DFT results

Nb3Ir [Pm-3n] | HSE06 | heat of formation: -0.59 eV atom⁻¹